Computed values

Crystal; Space group; System; Functional; Remark; Result
Al-doped polar orthorhombic ZrO2 (Pca2₁) with Al on 6.25% of cation sites and charge-compensating vacancies on 1.56% of O sites; -; (111) film, +2% epitaxial strain, one Zr30Al2O63 SQS supercell; HSE06 on r²SCAN+rVV10 geometries; "not checked against measurements; the polar phase is strongly distorted"; calculated bandgap energy (counting any defect levels) 5.1 eV
Al7BN8; Cm; vanadium incorporated on the aluminum sublattice, ordered alloy, Wyckoff position 4b, coordinated by 4 N at an average distance of 1.90 Å; r²SCAN; -; "no. of unpaired electrons for defect charge +2 0.0; no. of unpaired electrons for defect charge +1 1; no. of unpaired electrons for defect charge 0 2; no. of unpaired electrons for defect charge -1 3; no. of unpaired electrons for defect charge -2 2; V local moment for q = +1 (PAW sphere) 0.95 μ_B"